PBEsol on r2SCAN geometries predicts that indium interstitial in amorphous Cu50Ta50 (relaxed from the largest voids, mean over sites) (remark: not checked against measurements; a learned potential made the glass) has a solution energy with bulk indium as the reference state of 0.89 eV and a saddle-point solution energy of the lowest-barrier hop vs. bulk In of 1.98 eV.
PBEsol on r2SCAN geometries predicts that the point defect Pt_i in MoC (No. 187) (remark: not checked against measurements; it pushes an atom of C off its site) has an E_sol(Pt) vs. bulk Pt of 9.74 eV.
optB86b-vdW on r2SCAN geometries gives the point defect Zr_Al in NbAl3 (No. 139) (the lowest of the inequivalent sites, rich limits set by the pure elements or spontaneous vacancies, ignoring other compounds) (remark: not checked against measurements) a dissolution energy of Zr from bulk Zr (Nb-rich) of 0.30 eV and a dissolution energy of Zr from bulk Zr (Al-rich) of 0.86 eV.
HSE06 on r2SCAN geometries predicts that an additional Rh atom in organosilicate glass (SiCOH) containing one CH3 group for every three Si (charge +1, Fermi level at mid-gap, mean over cells' lowest sites) (remark: not checked against measurements; the glass is a bond-switching model) has a dissolution energy with respect to a free Rh atom of -1.39 eV.